Relaxed structures from a DFT study of the ligand transfer F* + GaCl3 → Cl* + GaFCl2, which hands Cl to a top Al atom (originally bonded to 3 O and 3 F) on fluorinated α-Al2O3(0001), with 15.3 F per nm²

They can include metastable forms and reference structures, such as a clean host or a free molecule. Learned potentials proposed many of the starting structures, and made any amorphous part.

A slab (Al42Cl3F42GaO42), relaxed in r2SCAN+rVV10 with the first 28 atoms held:
130
Lattice="12.5758 0 0 -6.2879 10.891 0 0 0 22.5" pbc="T T F"
F 10.91 0.639 6
F 1.387 1.123 6
F 3.873 1.349 6
F 6.419 2.195 6
F 9.472 2.679 6
F -0.618 2.905 6
F 1.928 3.751 6
F 4.981 4.235 6
F 7.466 4.461 6
F -2.563 5.307 6
F 0.489 5.791 6
F 2.975 6.017 6
F 5.521 6.863 6
F -4.002 7.347 6
F -1.516 7.573 6
F 1.03 8.419 6
F 4.082 8.903 6
F 6.568 9.129 6
F -3.462 9.975 6
F -0.409 10.459 6
F 2.077 10.684 6
Al 5.391 1.038 6.824
Al 0.899 2.593 6.824
Al 8.984 4.149 6.824
Al 4.492 5.705 6.824
Al 0.001 7.261 6.824
Al -4.491 8.817 6.824
Al 3.594 10.373 6.824
Al 2.696 0.519 7.153
Al 10.78 2.075 7.152
Al 6.288 3.63 7.153
Al 1.798 5.187 7.153
Al -2.694 6.743 7.152
Al 5.39 8.298 7.153
Al 0.899 9.854 7.153
O 4.28 0.076 8.066
O 6.778 0.556 8.066
O 9.606 0.924 8.068
O -0.211 1.631 8.066
O 2.286 2.111 8.067
O 5.113 2.48 8.066
O 7.873 3.188 8.066
O 10.372 3.668 8.066
O 0.622 4.035 8.066
O 3.382 4.743 8.066
O 5.88 5.223 8.065
O 8.706 5.591 8.066
O -1.111 6.3 8.065
O 1.388 6.78 8.065
O 4.215 7.147 8.065
O 6.975 7.856 8.066
O -3.103 8.336 8.066
O -0.277 8.703 8.066
O 2.483 9.412 8.065
O 4.982 9.893 8.067
O -4.767 10.26 8.066
Al 0.003 0 8.881
Al 8.084 1.556 8.881
Al 3.594 3.111 8.883
Al -0.897 4.669 8.878
Al 7.186 6.224 8.882
Al 2.696 7.779 8.881
Al -1.796 9.335 8.882
Al 5.39 1.037 9.426
Al 0.901 2.593 9.425
Al 8.981 4.151 9.424
Al 4.491 5.703 9.425
Al 0 7.262 9.425
Al -4.489 8.815 9.426
Al 3.594 10.372 9.427
O 8.362 0.113 10.241
O 11.192 0.486 10.248
O 1.108 0.963 10.249
O 3.87 1.668 10.242
O 6.697 2.038 10.242
O 9.195 2.519 10.24
O -0.62 3.219 10.243
O 2.207 3.594 10.24
O 4.705 4.072 10.242
O 7.463 4.78 10.242
O -2.286 5.148 10.242
O 0.213 5.628 10.236
O 2.971 6.336 10.24
O 5.799 6.704 10.24
O 8.299 7.184 10.242
O -1.52 7.891 10.242
O 1.307 8.262 10.241
O 3.806 8.739 10.238
O 6.565 9.447 10.239
O -3.183 9.818 10.241
O -0.684 10.296 10.242
Al 10.774 2.077 11.149
Al 2.698 0.518 11.164
Al 6.288 3.63 11.165
Al 1.798 5.186 11.16
Al -2.695 6.743 11.165
Al 5.388 8.293 11.16
Al 0.899 9.853 11.164
Al 8.083 1.555 11.478
Al 3.593 3.111 11.48
Al -0.897 4.671 11.472
Al 7.187 6.223 11.479
Al 2.694 7.778 11.477
Al -1.795 9.335 11.478
Al 6.291 10.88 11.477
F 7.057 0.4 12.311
F 9.606 1.236 12.297
F 2.562 1.954 12.308
F 5.109 2.797 12.311
F 7.602 3.024 12.311
F -1.916 3.506 12.309
F 0.618 4.352 12.297
F 3.107 4.58 12.31
F 6.158 5.068 12.311
F 8.702 5.908 12.31
F -1.383 6.136 12.309
F 1.664 6.623 12.307
F 4.209 7.46 12.307
F 6.7 7.694 12.308
F -2.826 8.18 12.31
F -0.28 9.02 12.31
F 2.211 9.248 12.309
F 5.245 9.732 12.295
F -4.77 10.572 12.307
F -2.28 10.804 12.31
F -0.49 1.456 12.351
Ga -0.536 1.711 15.16
Cl 1.034 3.108 15.18
Cl 6.194 10.546 15.244
Cl 10.049 2.364 15.349

A slab (Al42Cl3F42GaO42), relaxed in r2SCAN+rVV10 with the first 28 atoms held:
130
Lattice="12.5758 0 0 -6.2879 10.891 0 0 0 22.5" pbc="T T F"
F 10.91 0.639 6
F 1.387 1.123 6
F 3.873 1.349 6
F 6.419 2.195 6
F 9.472 2.679 6
F -0.618 2.905 6
F 1.928 3.751 6
F 4.981 4.235 6
F 7.466 4.461 6
F -2.563 5.307 6
F 0.489 5.791 6
F 2.975 6.017 6
F 5.521 6.863 6
F -4.002 7.347 6
F -1.516 7.573 6
F 1.03 8.419 6
F 4.082 8.903 6
F 6.568 9.129 6
F -3.462 9.975 6
F -0.409 10.459 6
F 2.077 10.684 6
Al 5.391 1.038 6.824
Al 0.899 2.593 6.824
Al 8.984 4.149 6.824
Al 4.492 5.705 6.824
Al 0.001 7.261 6.824
Al -4.491 8.817 6.824
Al 3.594 10.373 6.824
Al 2.696 0.519 7.153
Al 10.78 2.075 7.152
Al 6.289 3.631 7.153
Al 1.798 5.187 7.152
Al -2.694 6.742 7.153
Al 5.391 8.298 7.153
Al 0.899 9.853 7.152
O 4.28 0.076 8.066
O 6.778 0.555 8.066
O 9.604 0.925 8.066
O -0.212 1.631 8.065
O 2.287 2.112 8.066
O 5.113 2.48 8.066
O 7.874 3.188 8.067
O 10.37 3.667 8.067
O 0.623 4.036 8.064
O 3.382 4.744 8.065
O 5.88 5.224 8.066
O 8.706 5.591 8.066
O -1.11 6.3 8.065
O 1.388 6.78 8.065
O 4.215 7.147 8.065
O 6.974 7.856 8.066
O -3.103 8.336 8.066
O -0.277 8.703 8.065
O 2.483 9.412 8.066
O 4.981 9.892 8.066
O -4.768 10.259 8.066
Al 0.002 0 8.882
Al 8.084 1.555 8.879
Al 3.594 3.112 8.882
Al -0.897 4.668 8.88
Al 7.187 6.224 8.883
Al 2.695 7.779 8.881
Al -1.796 9.335 8.882
Al 5.389 1.037 9.426
Al 0.902 2.594 9.423
Al 8.983 4.15 9.427
Al 4.492 5.705 9.426
Al 0 7.262 9.426
Al -4.491 8.817 9.427
Al 3.593 10.371 9.424
O 8.365 0.115 10.247
O 11.183 0.484 10.244
O 1.11 0.961 10.242
O 3.869 1.669 10.242
O 6.697 2.04 10.238
O 9.198 2.514 10.249
O -0.619 3.228 10.234
O 2.206 3.594 10.241
O 4.705 4.073 10.241
O 7.464 4.78 10.243
O -2.286 5.151 10.241
O 0.215 5.63 10.241
O 2.971 6.336 10.24
O 5.799 6.706 10.241
O 8.298 7.185 10.242
O -1.52 7.892 10.242
O 1.307 8.262 10.24
O 3.807 8.739 10.239
O 6.563 9.45 10.242
O -3.185 9.818 10.242
O -0.685 10.296 10.24
Al 10.786 2.082 11.146
Al 2.695 0.519 11.165
Al 6.287 3.633 11.164
Al 1.798 5.186 11.163
Al -2.695 6.743 11.165
Al 5.389 8.297 11.162
Al 0.898 9.853 11.163
Al 0 0 11.48
Al 8.077 1.558 11.474
Al 3.593 3.112 11.478
Al -0.896 4.672 11.475
Al 7.187 6.225 11.479
Al 2.695 7.779 11.476
Al -1.796 9.336 11.478
F 7.046 0.404 12.3
F 9.593 1.25 12.348
F -0.49 1.48 12.296
F 2.563 1.957 12.309
F 5.109 2.798 12.309
F 7.597 3.024 12.31
F -1.927 3.51 12.296
F 0.617 4.352 12.307
F 3.108 4.581 12.309
F 6.156 5.07 12.31
F 8.701 5.91 12.311
F -1.384 6.137 12.311
F 1.665 6.624 12.308
F 4.21 7.463 12.306
F 6.7 7.696 12.309
F -2.826 8.181 12.311
F -0.281 9.021 12.311
F 2.213 9.251 12.304
F 5.249 9.739 12.305
F -4.775 10.579 12.313
F -2.282 10.805 12.31
Ga 9.841 1.156 15.186
Cl 11.811 0.424 15.295
Cl 9.459 3.222 15.27
Cl 1.937 10.705 15.277
